Simulation summary

hybrid DFT (HSE06) predicts that Co₂RhIrTa₄ (No. 38) (same cell size and shape as Zr₄IrRhCo₂) has a magnetic moment of 0.5 μB per atom.
hybrid DFT (HSE06) predicts that AlCsSe₂ (No. 15) has a calculated band gap of 3.8 eV.
WC gives PbSi₂ (No. 156) (remark: doubtful: it includes the strain energy of another functional's geometry) a formation energy of 0.4 eV per atom.
PET-OMat-S (machine-learned potential) gives NiAgCuCa₂O₂S₂ (No. 119) a lowest optical phonon at the zone centre (negative if imaginary) of -61.02 cm⁻¹.
DFT-PBEsol predicts that Gd₄Rb₃CsS₈ (No. 166) (same cell size and shape as CsRb₃Gd₄Se₈) has an elastic constant C44 of 13.79 GPa, a largest spin moment on one atom of 6.932 μB, a Poisson's ratio (Hill average) of 0.198, a longitudinal speed of sound in a polycrystal of 3.450 km/s, a transverse speed of sound in a polycrystal of 2.117 km/s and an elastic Debye temperature of 222.1 K.
DFT (LDA) predicts that ReW₃O₁₂ (No. 8) has a density of states within about 0.4 eV of the Fermi level of 0.122 states/eV per atom.
PET-OMat-S (machine-learned potential) gives HfTi₃CN₃ (No. 123) a bulk modulus of 252 GPa.
revTPSS gives MgHg2Be2S5 (I-4m2) an electron effective mass of 0.19 electron masses.
DFT-PBEsol gives Zn₅MgTe₆ (No. 156) a bulk modulus of 47 GPa.
r²SCAN+rVV10 predicts that Zr₄S₆SeTe (No. 156) has a volume of 24 Å³ per atom.
DFT (r2SCAN) predicts that Ba4PbSeI2 (P2/m) (-4.5% biaxial strain in the (001) plane) has an energy relative to the unstrained cell of 23.39 meV/atom and a mean in-plane stress, positive in tension of -1.782 GPa.
DFT (LDA) predicts that ScLiRb₂H₆ (No. 225) (remark: doubtful: it includes the strain energy of another functional's geometry) has a formation energy of -0.4 eV per atom.
PBEsol+DMFT gives AlB2-type CrB2 (P6/mmm) (+1.5% biaxial strain in the (0001) plane) a largest lasting moment of a d shell in the paramagnet of 0.710 μB, a largest instantaneous moment of a d shell of 2.000 μB and a mass enhancement of the quasiparticles of 1.724.
MVS gives PdPtGeSi (No. 99) a density of states within about 0.2 eV of the Fermi level of 0.179 states/eV per atom and a mean Fermi velocity of 8.110 10⁵ m/s.
GW (G0W0@HSE06) predicts that BiSbSe3 (C2/m) has a calculated smallest direct gap of 1.210 eV.
BEEF-vdW predicts that SrB2S4 (R-3) has a formation energy of -1.0 eV per atom.